Calculated properties

We ran ωB97M(2)//PBE0-D3(BJ) on the gas-phase reaction cyclo[CH(CH3)CH2CH2CH2CH2CH2] → cyclo[CH(CH3)CH2CH2CH2CHCH] + H2 (remark: not checked against measurements) and found that its Δ_rH(298 K) is 126.5 kJ mol⁻¹.
When interstitial H in amorphous In-Ga-Zn oxide (In:Ga:Zn = 1:2:1) (171-atom sample no. 6) is calculated with r²SCAN + transition-state theory (remark: a learned potential made the glass; the activation energy is too high, to judge by measurements), the log10 D (cm²/s) at 300 °C, E_F at the CBM, with trapping in charge state -1 is -12.2 and the log10 D (cm²/s) at 400 °C, E_F at the CBM, with trapping in charge state -1 is -10.6.
We ran HSE06 (partly with r²SCAN force constants) + T-matrix and Boltzmann transport on vanadium at the carbon position in 4H-SiC (4H polytype, quasi-cubic (k) C site, charge +3, V relaxed off the site, like an interstitial beside a vacancy, no free-carrier scattering, 1e20 defects/cm³, averaged over directions) (remark: the same calculation in r2SCAN missed its lab check on dopants that give free carriers; the defect's scattering is probably a little low; from a small supercell, whose images affect the defect strongly) and found that its phonon thermal conductivity at 300 K with defect-induced force-constant changes but no mass difference is 167 W/(m·K).
When CF3COOH on the bare rhodium (111) surface (coverage 1.01 per nm², intact) is calculated with rev-vdW-DF2 (remark: the same calculation in r2SCAN+rVV10 missed its lab check), the E_slab+ads − E_slab − E_ads,free is -0.75 eV.
We ran r2SCAN on carbon at the aluminum position adjacent to fluorine at the oxygen position in corundum (Al2O3) (in its lowest form at each charge) (remark: the supercell may bias an open shell's anisotropy; not checked against measurements) and found that its biaxial strain coefficient of the formation energy ((001) plane, tensile strain positive) in charge state +1, Fermi energy at the valence-band maximum is 223 meV/%, its strain derivative of the defect formation energy for uniaxial stress along [100] (tensile strain positive), charge state +1, E_F at the VBM, minimum over defect orientations is 70 meV/% and its max. dE_f/dε over orientations (uniaxial stress ∥ [100], tensile ε > 0, q = +1, E_F = E_VBM) is 92 meV/%.
We ran harmonic free energies on r²SCAN+rVV10//rev-vdW-DF2 on adsorbed NH3 on the Al-terminated (001) surface of θ-CuAl2 (1.46 nm² cell) (remark: not checked against measurements; rough, and ignores reactions) and found that its equilibrium surface density of the adlayer, 200 °C, 10 Pa NH3 is 0.0 per nm², its equilibrium surface density of the adlayer, 300 °C, 10 Pa NH3 is 0.0 per nm² and its equilibrium surface density of the adlayer, 400 °C, 10 Pa NH3 is 0.0 per nm².
When tetrakis(dimethylamido)hafnium adsorbed on a full inhibitor layer of 1,3-dimethylimidazol-2-ylidene (bound by IMe → C5H7N2* + ½ H2; 3.8 per nm²) on pristine Ru(0001) (1.57 nm² cell) is calculated with transition-state theory on r²SCAN+rVV10 (remark: not checked against measurements; with estimated vibrations), the log10 of the first-order rate constant for molecular desorption in s⁻¹ at 150 °C is 11.6.
We ran PBEsol ΔSCF on r²SCAN+rVV10 geometries on a C atom (bonded to H, C and N; one of 2 alike) of intact adsorbed 1,3-dimethylimidazol-2-ylidene on Si0.5Ge0.5(100)-(2×1):H with one H per dimer atom (coverage 0.82 per nm²) (remark: one random arrangement of the alloy; at best metastable, as a reacted form is lower; a bond of the surface opens; less sure, as electrons probably drifted into a level that the hole pulls down) and found that its BE(C 1s) relative to E_vac of the surface prior to adsorption (single-line experimental calibration) is 291.60 eV.
We ran ωB97X-D3(BJ) on gaseous SiF2(OMe)⁺ (singlet, cation of: difluoro(methoxo)silicon) and found that its zero-point energy E_ZP is 1.357 eV, its harmonic wavenumber of the lowest-frequency vibration is 93 cm^-1 and its maximum harmonic wavenumber ν̃_max is 3234 cm^-1.
We ran optB88-vdW//rev-vdW-DF2 on the reaction N(CH3)2* → CH3NCH2* + H* on Ru/Si-terminated CsCl-type RuSi(110) (remark: not checked against measurements) and found that its surface reaction energy ΔE, each adsorbate in its own cell is 0.24 eV.
When a Ga atom (bonded to 4 O; 3.76 Å from the defect) at an O vacancy holding one H (charge -1; as H on metal; the missing O was bonded to 2 Ga and 1 Zn; nearest metals Ga at 1.8 Å, Zn at 2.0 Å, Ga at 2.4 Å, Zn at 2.5 Å and Zn at 3.1 Å) in amorphous indium gallium zinc oxide with an atomic ratio of In:Ga:Zn = 1:3:6 is calculated with r2SCAN (remark: not checked against measurements; a learned potential made the glass; it may ionize in a larger cell; metals trap two of the electrons, and in HSE06 such forms are almost never as stable as charge +1; without the cell's charged background, about 0.2 eV higher per unit of positive charge; with the core hole its sign may differ), the initial-state Ga 1s core-level binding energy shift relative to the Ga average in the defect-free film is -0.10 eV and the ΔE_B(Ga 1s, initial state) with respect to the same site in the defect-free cell is -0.08 eV.
When a polar orthorhombic Hf0.5Zr0.5O2(001) thin film (space group Pca2_1) with silicon-terminated CoSi2(001) top and bottom electrodes shorted together (8 cation planes thick, ordered alloy, fluorite-type CoSi2 strained to fit the film, abrupt single-domain model, polarization counted from cubic fluorite) is calculated with LDA on r²SCAN+rVV10 geometries (remark: the same calculation in HSE06 missed its lab check; the electrode is strained by up to 5.1%), the electron barrier height for polarization directed away from the interface is 1.24 eV, the electron barrier height for polarization directed toward the interface is 1.17 eV, the p-type Schottky barrier with polarisation pointing away from the interface is 2.73 eV and the hole injection barrier at the electrode to which the polarization points is 2.79 eV.
When yttrium- and titanium-doped Pca2_1 HfO2 with the two dopants on 6.25% and 3.12% of the cation sites respectively and 1.56% of the O sites vacant for charge compensation (stress-free, one quasi-random Hf29Y2TiO63 cell) is calculated with r²SCAN+rVV10, the mean Born effective charge on Y atoms is 4.01 e, the mean Born effective charge on Hf atoms is 5.19 e, the mean Born effective charge on Ti atoms is 4.82 e and the mean Born effective charge on O atoms is -2.59 e.
We ran transition-state theory with Eckart tunneling on ωB97M-V//ωB97X-D3(BJ) on the oxidative addition PtCl2(CO)2(g) + HI(g) → PtHCl2I(CO)2(g) (remark: this method missed its lab check on rates; may be far slower at low pressure) and found that its log₁₀[k_∞(100 °C)/(cm³ molec⁻¹ s⁻¹)] is -29.0, its log₁₀[k_∞(200 °C)/(cm³ molec⁻¹ s⁻¹)] is -25.7, its log₁₀[k_∞(300 °C)/(cm³ molec⁻¹ s⁻¹)] is -23.5 and its log₁₀[k_∞(400 °C)/(cm³ molec⁻¹ s⁻¹)] is -21.9.
When ZrN (space group Fm-3m) is calculated with PBEsol on rescaled r²SCAN geometries (remark: not checked against measurements), the bulk ballistic G/A along [1-10] (T = 300 K) is 1.14 ×10¹⁵ S/m².
We ran r2SCAN on the (111) intrinsic stacking fault in cubic GaSb (space group F-43m) (under 3% compressive strain along the plane's normal, counting the work against that constant stress, repeated every 48 Å) (remark: not checked against measurements) and found that its theoretical bandgap of the fault-free crystal is 0.308 eV.
When a surface Co atom (bonded to H and 7 Si; 0.6 Å below the adsorbate-free surface's top heavy atom) beside reacted SiH2(NHtBu)2 (split into C8H21N2Si (on Co and Si) and H (on Co and Si)) on (111)-oriented CoSi2 with a bare surface ending in the atomic planes Si, Co, Si (coverage 0.91 per nm²) is calculated with RPBE ΔSCF on r²SCAN+rVV10 geometries (remark: its lab check passed, but had no case like this; other products may be lower), the ΔE_B(Co 2p3/2) relative to the substrate line is -0.06 eV.
We ran ωB97X-D3(BJ) on the gas-phase silylation MoO2(acac)2 + Si2H6 → MoO2(SiH3)(acac) + SiH3OC(CH3)(CHC(CH3)(O)) (acac: acetylacetonate) and found that its activation entropy ΔS‡ at 298 K and 1 bar for the singlet pathway from isolated reactants is -193.7 J/(mol K) and its zero-point energy of the singlet transition state relative to the separated reactants is 9.8 kJ mol⁻¹.
We ran DD-PBE0 on HSE06 geometries on carbon at the silicon position in α-quartz SiO2 (charge -1, spin 1/2, about C1 symmetry) (remark: this charge is never the stable one) and found that its total net spin on carbon atoms is 0.69 electrons, its total net spin on oxygen atoms is 0.28 electrons and its total net spin on silicon atoms is 0.03 electrons.
We ran HSE06 on r²SCAN geometries on a Zn atom (bonded to 3 O and 1 H; to 4 O without the defect; 1.81 Å from the defect) at an O vacancy holding two H (charge +2; as one H on metal and a hydroxyl; the missing O was bonded to 1 In, 1 Ga and 1 Zn; nearest metals Ga at 1.6 Å, Zn at 2.0 Å, Zn at 3.0 Å, In at 3.0 Å and In at 3.6 Å) in low-density a-InGaZnO4 (ρ = 5.24 g/cm³) (remark: such values missed their lab check; a learned potential made the glass) and found that its ⁶⁷Zn C_Q is 29.4 MHz.
When inward O diffusion at Cu(100) (1.7 O atoms/nm², from its most stable site up to 2.15 Å deep to that 2.15 to 4.3 Å deep) is calculated with rev-vdW-DF2 + harmonic transition-state theory, the rate constant at 200 °C expressed as log₁₀(k/s⁻¹) is 9.8, the rate constant at 300 °C expressed as log₁₀(k/s⁻¹) is 10.3 and the rate constant at 400 °C expressed as log₁₀(k/s⁻¹) is 10.7.
We ran PBEsol on polar orthorhombic (Pca21) ZrO2 with Sr on 3.12% of the cation sites and compensating vacancies on 1.56% of the O sites ((001) film at +1% biaxial strain, one quasi-random Zr31SrO63 cell, single domain, axis 1 the long one and 3 along the polarization as counted from fluorite) (remark: not checked against measurements) and found that its elastic stiffness coefficient c44 (Voigt notation) is 76 GPa, its elastic stiffness coefficient c55 (Voigt notation) is 69 GPa and its elastic stiffness coefficient c66 (Voigt notation) is 98 GPa.
We ran r2SCAN on rhodium at the titanium position in anatase (TiO2) (remark: the spin is unsure) and found that its unpaired electron count at charge +3 is 2, its unpaired electron count at charge +2 is 3, its unpaired electron count at charge +1 is 2, its unpaired electron count at charge 0 is 1, its unpaired electron count at charge -1 is 0.0 and its Rh site-projected magnetic moment inside the PAW augmentation sphere, defect charge +3 is 0.89 Bohr magnetons.
When the reaction MoO2Cl2 → MoO2Cl* + Cl* (opening one of the surface's Si-Si bonds) on silicon (100) surface, 2×1 dimer reconstruction, with one hydrogen atom on each dimer atom (1.18 nm² cell) is calculated with r²SCAN+rVV10 (remark: other bonds change too), the newly formed Mo-Si bond length in the product is 2.59 Å and the newly formed Cl-Si bond length in the product is 2.10 Å.